Calculations on the (100) face of NbTiSi$_2$ in Immm (5.4 Å thick layer) with PBE yield an average distance from each atom to its closest neighbor of 2.584 Å, a height difference between the highest and lowest nuclei in the film of 3.675 Å and a shortest interatomic distance of 2.556 Å.
Calculations on the (11-20) face of ordered Mg$_{0.5}$Zn$_{0.5}$O in R-3m (4.6 Å thick layer) with PBE yield an average distance from each atom to its closest neighbor of 2.028 Å, a height difference between the highest and lowest nuclei in the film of 2.955 Å and a shortest interatomic distance of 2.006 Å.
With PBE, we obtain for the (11-20) face of AgCo in R-3m (6.8 Å thick layer) an average distance from each atom to its closest neighbor of 2.505 Å, a height difference between the highest and lowest nuclei in the film of 5.740 Å and a shortest interatomic distance of 2.266 Å.
Calculations on the (11-20) face of ZnMgSSe in P3m1 (8.0 Å thick layer) with r2SCAN yield an average distance from each atom to its closest neighbor of 2.367 Å, a height difference between the highest and lowest nuclei in the film of 6.726 Å and a shortest interatomic distance of 2.244 Å.
With PBE+D3(BJ), we obtain for an atomically thin sheet of Hg$_2$GeO$_4$ in Fddd (1 monolayer) an average distance from each atom to its closest neighbor of 1.840 Å and a height difference Δz between the highest and lowest atoms of 2.259 Å.
Calculations on the (100) face of Ga$_3$As$_2$Sb in Imm2 (8.2 Å thick layer) with PBEsol yield an average distance from each atom to its closest neighbor of 2.473 Å, a height difference between the highest and lowest nuclei in the film of 6.959 Å and a shortest interatomic distance of 2.429 Å.
With PBEsol, we obtain for the (010) surface of NiCu3 in C2/m (3.8 Å film) an average distance from each atom to its closest neighbor of 2.399 Å, a height difference between the highest and lowest nuclei in the film of 2.418 Å and a shortest interatomic distance of 2.248 Å.
With PBE, we obtain for the (010) face of wurtzite-derived zinc silicon nitride (9.5 Å thick layer) an average distance from each atom to its closest neighbor of 1.788 Å, a height difference between the highest and lowest nuclei in the film of 8.342 Å and a shortest interatomic distance of 1.657 Å.